{"formula": "Ag3Zn", "sg": "Pm-3m", "xc": "DFT (PBE)", "average band velocity magnitude at EF [10⁵ m/s]": 11.85}